DFT results

When Fr2AgSbBr2Cl4 in I4/mmm is calculated with r2SCAN+D4, the average electron effective mass is 0.34 m0. When Al4P3N in R3m is calculated with r2SCAN, the average electron effective mass is 0.23 m0. We ran r2SCAN on PbZn3Se3Te in P3m1 and found that its average electron effective mass is 0.89 m0. When ordered K0.5Rb1.5PdH2 in Amm2 is calculated with EV93, the average electron effective mass is 0.39 m0. When CaAl2Se4 in I-4 is calculated with r2SCAN, the average electron effective mass is 0.26 m0. We ran HSE06 on Ti2Pt2PbSi in P-4m2 (remark: doubtful) and found that its average electron effective mass is 1.64 m0. We ran r2SCAN on SrZrO2S in P4mm and found that its average electron effective mass is 0.52 m0. We ran MN15-L on Ag2CdZrS4 in I-42m and found that its average electron effective mass is 0.90 m0. When KRb3I4Br2Cl2 in P1 is calculated with HSE06, the average electron effective mass is 0.86 m0. We ran mBEEF on Ca4ClF3At4 in I-42m and found that its average electron effective mass is 0.32 m0. We ran optB88-vdW on BaTiAsPS8 in P3 and found that its average electron effective mass is 1.58 m0. We ran PBEsol on YSbO3 in R3m and found that its average electron effective mass is 0.68 m0. When K3AuS2 in R-3c is calculated with WC, the average electron effective mass is 0.51 m0. We ran AM05 on LiYNiSi in F-43m and found that its average electron effective mass is 0.74 m0. We ran PBEsol on BeInAlSe2S2 in C2 and found that its average electron effective mass is 0.22 m0. When AgTaCl6 in R-3 is calculated with r2SCAN, the average electron effective mass is 1.41 m0. We ran LDA on ordered Bi2S0.5Se1.5Te in R3m and found that its average electron effective mass is 0.14 m0. When SnC7 in P-43m is calculated with r2SCAN, the average electron effective mass is 0.46 m0. We ran PBEsol on ordered Mg0.4Hg0.2Zn0.4S in R3m and found that its average electron effective mass is 0.17 m0. We ran r2SCAN on Pb4GeSe3Te2 in R3m and found that its average electron effective mass is 0.19 m0. When KMgAsCl6 in P312 is calculated with r2SCAN, the average electron effective mass is 1.54 m0. We ran LDA on CSbO3 in R-3m and found that its average electron effective mass is 0.36 m0. We ran PBEsol on CaLu2SnO6 in R3 and found that its average electron effective mass is 0.41 m0. We ran PBEsol+D3 on ordered Mg0.375Cd0.125Zn0.5Se in P3m1 and found that its average electron effective mass is 0.12 m0. When Na2LiSbS4 in P-42m is calculated with r2SCAN, the average electron effective mass is 0.85 m0. We ran PBEsol+D3 on KAuH2 in R-3m and found that its average electron effective mass is 0.46 m0. We ran LDA on Cu2CaGeTe4 in I-42m and found that its average electron effective mass is 0.46 m0. We ran HISS on Be2ZnCd3Te6 in P1 and found that its average electron effective mass is 0.16 m0. When Li2CuAsS4 in I-42m is calculated with SCAN+rVV10, the average electron effective mass is 0.42 m0. When ordered Sn0.5Ge0.5Se0.5Te0.5 in P4mm is calculated with r2SCAN, the average electron effective mass is 0.23 m0. When CsNa2SbSe4 in I-42m is calculated with SOGGA11, the average electron effective mass is 1.45 m0. When NaRhS2 in R-3m is calculated with HISS (remark: doubtful), the average electron effective mass is 0.40 m0.